HSE06 hybrid DFT predicts that an O vacancy with added N near the interface of amorphous Al2O3 on β-Ga2O3(-201) (0.7 Å into the amorphous Al2O3 from interface 2) (remark: one site in one model; a metastable level; this method missed its lab check) has a (+2/+1) charge-state transition level above the valence-band edge of β-Ga2O3 of 1.61 eV. r²SCAN ΔSCF on r²SCAN+rVV10 geometries predicts that an S atom (in CH3O3S, which has no bond to the surface; bonded to 3 O and C) of reacted MeSO3H (split into CH3O3S (with no bond to the surface) and H (on N)) on NH/TiN(111) (1 ML, bulk-continuation N sites) (1.08 nm⁻² coverage) (remark: its lab check passed, but had no case like this; an idealized termination; other products may be lower; the hole is probably overscreened in this small cell) has a S 2p3/2 BE (vs. EF, one-point calibration to experiment) of 168.00 eV. HSE06 hybrid DFT predicts that an In atom (bonded to 4 O at 2.04 to 2.20 Å and 2 F at 2.30 to 2.37 Å; bonded to the added F; 4.4 Å into the amorphous In2O3 from the interface) at an O vacancy with added 2 F (charge 0; 5.5 Å into the amorphous In2O3 from the interface) in a stack of HfO2 on In2O3 (both amorphous) (remark: one small model of the interface; includes a wider rearrangement of the stack) has a ground-state IAO charge of In of 1.27 e. HSE06 hybrid DFT predicts that the Ti(Ca)–V(Ca) pair in fluorite CaF2 (lowest-energy structure on the migration pathway) (remark: a rival form or path lies close; not checked against measurements) has a V_rel (q = 0) of 8.2 Å³. LAK on r²SCAN geometries predicts that an O atom (bonded to 4 In; to 3 In and 1 Ga without the defect; 2.18 Å from the defect) at an O vacancy with one H 2.8 Å away (charge -1; as H on metal; the missing O was bonded to 3 In and 1 Ga; the metals nearest to the vacant site are Ga at 1.4 Å, In at 2.0 Å, In at 2.5 Å, In at 3.6 Å and Ga at 3.9 Å) in amorphous 3:1:1 indium-gallium-zinc oxide (remark: such values missed their lab check; a learned potential made the glass; metals trap two of the electrons, and in HSE06 such forms are almost never as stable as charge +1) has an oxygen-17 quadrupolar coupling C_Q of 3.36 MHz. r²SCAN on r²SCAN+rVV10 geometries predicts that intact adsorbed MoCl5 on non-crystalline Al2O3 carrying 7.2 OH per nm² of surface (0.90 nm⁻² coverage) (remark: one small patch, and a learned potential made the glass; the surface is metastable, as it has a lower form) has a vacuum-level shift upon adsorption (vs. the adsorbate-free surface) of 0.73 eV. GGA-PBEsol predicts that HfB2 [P6/mmm, no. 191] (structure type AlB2, tensile axis ∥ [0001], other σij = 0) has a σ_true (tension, ε = 1%) of 4.16 GPa, a σ_true (tension, ε = 2.5%) of 10.1 GPa, a σ_true (tension, ε = 5%) of 19.3 GPa, a σ_true (tension, ε = 7.5%) of 27.3 GPa, a σ_true (tension, ε = 10%) of 34.3 GPa and a σ_true (tension, ε = 12.5%) of 40.3 GPa. rev-vdW-DF2 gives dissociation of adsorbed Al(CH3)3Cl into Al(CH3)3* and Cl* on Al-terminated NiAl(100) a d(Al–Cl) at the transition state for the bond being cleaved of 3.11 angstrom, a magnitude of the TS imaginary frequency with the slab atoms held fixed of 14 cm-1, a total net Bader charge of the adsorbed species in the TS geometry of -1.20 e and an E_ZPE(TS) − E_ZPE(IS) of -0.01 eV. r2SCAN meta-GGA gives polar orthorhombic (Pca21) HfO2 with In on 6.25% of the cation sites and compensating vacancies on 1.56% of the O sites ((111) thin film, in-plane biaxial strain 0%, one Hf30In2O63 quasirandom supercell, homogeneous ferroelectric switching along the Pbcm path in which O²⁻ penetrates the cation planes) (remark: not checked against measurements) a ferroelectric switching barrier of 192.5 meV per formula unit, an energy offset of the reversed-polarization state from the starting state, without dopant migration of 11.7 meV per formula unit and a half the switched polarization along c of 69.3 μC/cm2. r²SCAN ΔSCF on r²SCAN+rVV10 geometries predicts that a C atom (in CO; bonded to O, and to Al of the surface) of the adsorbed product of the step W(CO)6 → W(CO)5* + CO* on adsorbate-free Al(111) (0.91 nm⁻² coverage) (remark: its lab check passed, but had no case like this; the product may have lower forms) has a C 1s BE (vs. EF, one-point calibration to experiment) of 285.85 eV. r²SCAN ΔSCF predicts that the point defect Pd(Ge) in diamond-cubic Ge (at the measured lattice, charge 0, atom: Ge with 1 Pd at 2.41 Å and 3 Ge at 2.45 to 2.48 Å, 2.4 Å from the defect) (remark: such values missed their lab check; the ground state's spin is unsure; one k-point can split like atoms by about 0.3 eV) has an initial-state contribution to the Ge 2p core-level shift relative to the perfect crystal of -0.02 eV. HSE06 hybrid DFT gives the Mn(Ga)–F(i) pair in wurtzite GaN (charge -1, spin 2, about Cs symmetry, nucleus: Ga with 4 N at 1.96 to 2.01 Å and 1 F at 2.04 Å, 3.15 Å from the atom with the most spin, mean of 2 alike) (remark: the isotropic part lacks core polarization) a ⁶⁹Ga isotropic hyperfine coupling of 5.02 MHz and an axial hyperfine coupling constant b of ⁶⁹Ga (with A∥ = a + 2b) of 0.94 MHz. binary-encounter-Bethe (BEB) theory on G0W0 levels//ωB97X-D3(BJ) predicts that gaseous SiO(OH)2 (name: dihydroxooxosilicon) (remark: this method missed its lab check) has a maximum total electron-impact ionization cross section of 8.09 Å². r2SCAN meta-GGA predicts that a vacancy of N next to interstitial H in wurtzite AlN [P63mc] (charge -1, C1 but nearly Cs symmetry, local vibrational mode: the 2nd highest of 3) has a H→D isotope shift of the defect's harmonic vibrational frequency of -331.4 cm-1 and a ratio of harmonic wavenumbers before and after replacing the H atom in the defect with deuterium of 1.342. r²SCAN molecular dynamics gives one impact of a neutral 50 eV Ar atom on α-cristobalite SiO2(101) with 4.9 × 10¹⁴ F atoms/cm² (perpendicular incidence, target point 0.1 Å from the highest Si, line 0.72 Å from F lying 1.3 Å above the top and 0.10 Å from Si lying 0.1 Å below the top, substrate at 0 K) (remark: not checked against measurements; one trajectory, not a mean) a broken-bond count in the slab among the atoms that remain, after relaxation of 1 and a post-relaxation number of new bonds between the remaining slab atoms of 2. r²SCAN-D4/SMD//B3LYP-D4 with no outer waters gives the aqueous conversion of [Ba(C2H5O7P2)(H2O)6]⁻ (distorted dodecahedral, singlet, ligand bound by 2 phosphoryl O, protonated at alcohol O and phosphoryl O) to [Ba(C2H5O7P2)(H2O)5]⁻ (dodecahedral, singlet, ligand bound by 3 phosphoryl O, protonated at alcohol O and phosphoryl O) (balanced by liquid water; ligand, in any protonation state: 1-hydroxyethane-1,1-diphosphonate) (remark: not checked against measurements) a ΔG⦵ at 25 °C of -5.2 kJ/mol. binary-encounter-Bethe (BEB) theory on G0W0 levels//ωB97X-D3(BJ) predicts that gaseous In(NH2)3 (name: triamidoindium) (remark: not checked against measurements) has a rate coefficient for ionization by electron impact (Maxwell–Boltzmann distribution, k_BT_e = 2 eV) of 4.9e-16 m³/s, a rate coefficient for ionization by electron impact (Maxwell–Boltzmann distribution, k_BT_e = 3 eV) of 3.4e-15 m³/s, a rate coefficient for ionization by electron impact (Maxwell–Boltzmann distribution, k_BT_e = 5 eV) of 2e-14 m³/s and a rate coefficient for ionization by electron impact (Maxwell–Boltzmann distribution, k_BT_e = 10 eV) of 9.4e-14 m³/s. rev-vdW-DF2 gives the reaction HCOOH* → CHOH* + O* on Rh(111) precovered with 1.9 (Cp) per nm² (1.57 nm² cell) (remark: not checked against measurements; an adsorbed state may be short-lived) an energy of reaction with all species adsorbed separately of 0.12 eV. r²SCAN on HSE06 geometries predicts that the Al(Si)–Si(C) pair in 4H-SiC (4H, charge 0, S = 1/2, quasi-cubic C and Si sites, approx. C_3v symmetry) has a combined contribution of all aluminum atoms to the net spin magnetisation of 0.12 electrons, a combined contribution of all carbon atoms to the net spin magnetisation of 0.36 electrons and a combined contribution of all silicon atoms to the net spin magnetisation of 0.53 electrons. r2SCAN meta-GGA gives an In atom (bonded to 6 O; 2.50 Å from the defect) at interstitial H (charge -1; as a hydroxyl; nearest metals In at 2.5 Å, In at 2.5 Å, Zn at 2.9 Å, In at 2.9 Å and Zn at 3.0 Å) in amorphous 2:1:3 indium-gallium-zinc oxide (remark: such values missed their lab check, which had only other elements; a learned potential made the glass; metals trap two of the electrons, and in HSE06 such forms are almost never as stable as charge +1; includes a lasting rearrangement of the glass) a C_Q (e²qQ/h) of ¹¹⁵In of 154 MHz and an asymmetry ηQ of the quadrupole coupling tensor of 0.56. optB88-vdW//rev-vdW-DF2 gives the CH2C(C)C(CH3)CO* + O* → CHC(C)C(CH3)CO* + OH* step on the (10-15) surface of Ru (remark: the same calculation in rev-vdW-DF2 missed its lab check; the barrier may be far too high, as the path may not begin at the reactant's lowest pose) an ETS − EIS, with the reactants adsorbed separately as the initial state of 1.98 eV. r2SCAN meta-GGA gives Sb diffusion by exchange with a vacancy in PtAl2 [Fm-3m, no. 225] (substitutional on the Al site, paired with V_Al) a Bader charge on Sb at the saddle point of 0.32 e, a local magnetic moment on Sb in the transition state of 0 μ_B, a relaxation volume at the saddle point of 3.7 Å³, a nearest antimony-platinum distance at the transition state of 2.55 angstrom and a nearest antimony-aluminum distance at the transition state of 3.02 angstrom. r²SCAN on r²SCAN+rVV10 geometries predicts that Cl-substituted 2H-MoSe2 (P63/mmc, 1% of Se replaced, N_Cl = 3.2×10²⁰ cm⁻³) (bulk van der Waals crystal, ordered neutral dopants, lattice fixed at undoped-host r2SCAN+rVV10 values, 3m site, without spin-orbit coupling) (remark: not checked against measurements; another form is close in energy, and other methods may prefer it; the sampled k-points may miss some valleys) has a Fermi energy measured from the bottom of the conduction band in the dopant-free host with as many added electrons and a uniform neutralizing background of 0.083 eV. HSE06 hybrid DFT predicts that Al on Y's site in cubic Y2O3 [Ia-3] (charge +2, spin 1, on the Y site with 6 O at a mean 2.28 Å, about C2 symmetry, nucleus: Y with 6 O at 2.21 to 2.37 Å, 2.32 Å from the atom with the most spin, mean of 2 alike) (remark: the isotropic part lacks core polarization) has an A_iso(⁸⁹Y) of 2.94 MHz and an Y-89 axial HFCC b (A∥ = a_iso + 2b) of -0.06 MHz.